Task: estimate the r2SCAN+SOC result for tetragonal MgCu₂Zn [P4/mmm, tetragonal].
Answer: formation enthalpy -0.07 eV atom⁻¹